Computed values

Within DFT (r2SCAN), hexagonal AcAg₂Zn₃ in P6/mmm is found to have an unscreened plasma frequency of 5.31 eV, an rms electron group velocity at EF of 6.67 ×10⁵ m/s, a figure of merit ρ0λ of 12.6 ×10⁻¹⁶ Ω m², a minimum plasma energy ħω_p of 5.10 eV, a Drude plasma energy (maximum over directions) of 5.70 eV and an electrical resistivity times electron mean free path (ρ·λ) for transport along the best axis of 11.7 ×10⁻¹⁶ Ω m².